Calculated properties

* reaction Al(N(CH3)2)(CH3)* → Al(N(CH3)2)* + CH3* on W(110): r2SCAN+rVV10//rev-vdW-DF2 (remark: the same calculation in rev-vdW-DF2 missed its lab check) activation barrier from the adsorbed reactant 0.58 eV
* SiH2I2_ad → SiH2I_ad + I_ad on TiSi2(021) (C49 phase, Si termination, axes b > c > a): r2SCAN+rVV10//rev-vdW-DF2 (remark: the same calculation in rev-vdW-DF2 missed its lab check; it probably has a faster way to split; the saddle is mainly another motion than the bond's breaking; further bonds break past the saddle) activation barrier from the adsorbed reactant 0.05 eV, energy of the transition state relative to the gas-phase reactant -0.44 eV
* CHCHCHCC* → CHCHCH* + C2* on the Si-terminated (10-11) surface of hexagonal MoSi2: optB88-vdW//rev-vdW-DF2 (remark: the same calculation in rev-vdW-DF2 missed its lab check) activation barrier from the adsorbed reactant 2.37 eV
* bond scission in Ta(CH3)2NCl2* to give Ta(CH3)NCl2* and CH3* on the N-terminated ε-TaN(10-11) slab: r2SCAN+rVV10//rev-vdW-DF2 (remark: the same calculation in rev-vdW-DF2 missed its lab check) activation barrier from the adsorbed reactant 0.41 eV
* reaction CCHC* → CHC* + C* on Ru(0001) precovered with 3.9 CN per nm², 1.02 nm² of surface per periodic cell: rev-vdW-DF2 (remark: this method missed its lab check on clean surfaces' barriers; the layer rearranges into a higher form than its reference, and a lower one may exist) activation barrier from the adsorbed reactant 1.14 eV
* decomposition of adsorbed Mo(NH2)Cl4 to adsorbed MoCl4 and NH2 over the Mo/N-terminated (001) surface of β-Mo2N: optB88-vdW//rev-vdW-DF2 (remark: the same calculation in rev-vdW-DF2 missed its lab check) activation barrier from the adsorbed reactant 0.82 eV
* surface reaction CH2CHO_ads → CH2CO_ads + H_ads on single-crystal Ir(111): rev-vdW-DF2 (remark: this method missed its lab check) activation barrier from the adsorbed reactant 0.16 eV
* TiHBr3* ⟶ TiBr3* + H* at the Al-terminated (110) facet of γ-phase TiAl: optB88-vdW//rev-vdW-DF2 (remark: the same calculation in rev-vdW-DF2 missed its lab check) activation barrier from the adsorbed reactant 0.46 eV
* the reaction PO* → O* + P* on Al/Co-terminated CoAl(110): rev-vdW-DF2 (remark: this method missed its lab check) activation barrier from the adsorbed reactant 0.18 eV
* surface reaction PH2_ads → PH_ads + H_ads on single-crystal Mo(110): rev-vdW-DF2 (remark: this method missed its lab check) activation barrier from the adsorbed reactant 0.01 eV
* the reaction Al(dmap)I* → Al(dmap)* + I* on Al/Ni-terminated NiAl(110), dmap: 1-dimethylamino-2-propoxide: rev-vdW-DF2 (remark: this method missed its lab check) activation barrier from the adsorbed reactant 0.36 eV
* the reaction HCN* → CH* + N* on Al/Rh-terminated RhAl(110): rev-vdW-DF2 (remark: this method missed its lab check) activation barrier from the adsorbed reactant 1.79 eV, energy of the transition state relative to the gas-phase reactant 0.46 eV
* surface reaction SiCl3OCH(CH2N(CH3)2)(CH3)(ads) → SiCl2OCH(CH2N(CH3)2)(CH3)(ads) + Cl(ads) on NiSi(111) (Ni/Si termination): RPBE//rev-vdW-DF2 (remark: it probably has a faster way to split; the reactant is unbound in this method, so this means little) activation barrier from the adsorbed reactant 1.25 eV
* surface reaction CH2CHCHN(CH2)CH2_ads → CH2NCH2_ads + CH2CHCH_ads on NiSi2(111), Si termination: rev-vdW-DF2 (remark: this method missed its lab check) activation barrier from the adsorbed reactant 1.41 eV
* the reaction NCHO* → NCO* + H* on Cu(111): rev-vdW-DF2 (remark: this method missed its lab check) activation barrier from the adsorbed reactant 1.00 eV
* the reaction CH3C(CH3)NH2* → CH3C(CH2)NH2* + H* on Rh(111): optB88-vdW//rev-vdW-DF2 (remark: the same calculation in rev-vdW-DF2 missed its lab check) activation barrier from the adsorbed reactant 0.69 eV
* the reaction cyclo[CCH2CHCHCHCHCH2CH]* → cyclo[CCH2CHCHCHCHCHCH]* + H* on Al-terminated θ-CuAl2(001): RPBE//rev-vdW-DF2 activation barrier from the adsorbed reactant 1.37 eV
* the reaction N2H4* → NH2NH* + H* on Hf/N-terminated HfN(100): optB88-vdW//rev-vdW-DF2 (remark: the same calculation in rev-vdW-DF2 missed its lab check; the program warned about an electronic state; the barrier may be too low, as DFT didn't follow the whole path) activation barrier from the adsorbed reactant 0.71 eV
* the reaction (Cp)* → cyclo[CCHCHCHCH]* + H* on Al-terminated RuAl(100): optB88-vdW//rev-vdW-DF2 (remark: the same calculation in rev-vdW-DF2 missed its lab check) activation barrier from the adsorbed reactant 1.67 eV
* reaction Zr(CH3)* → Zr* + CH3* on Si-terminated ZrSi2(021) (axes c < a < b): optB88-vdW//rev-vdW-DF2 (remark: the same calculation in rev-vdW-DF2 missed its lab check; an earlier saddle may be higher) activation barrier from the adsorbed reactant 0.21 eV
* reaction Ru(CH3NC(CH3)NCH2)(Me-amd)(CO)2* → Ru(Me-amd)(CO)2* + CH3NC(CH3)NCH2* on Ru/Si-terminated CsCl-type RuSi(110), Me-amd: N,N'-dimethylacetamidinate: rev-vdW-DF2 (remark: this method missed its lab check) activation barrier from the adsorbed reactant 0.93 eV
* SiCl2F_ads → SiCl2_ads + F_ads on silicon-terminated NbSi2(10-12): r2SCAN+rVV10//rev-vdW-DF2 (remark: the same calculation in rev-vdW-DF2 missed its lab check; the saddle has no imaginary mode on a rigid slab) activation barrier from the adsorbed reactant 0.24 eV
* the reaction AlI3* → AlI2* + I* on Al-terminated Al3Ta(110): optB88-vdW//rev-vdW-DF2 (remark: the same calculation in rev-vdW-DF2 missed its lab check) activation barrier from the adsorbed reactant 0.28 eV, energy of the transition state relative to the gas-phase reactant -2.32 eV
* reaction chain-C6* → CCCCC* + C* on Si-terminated tetragonal WSi2(112), chain-C6: a chain of bare carbon atoms: optB88-vdW//rev-vdW-DF2 (remark: the same calculation in rev-vdW-DF2 missed its lab check; the surface itself rearranges; only an estimate, as no saddle converged) activation barrier from the adsorbed reactant 1.76 eV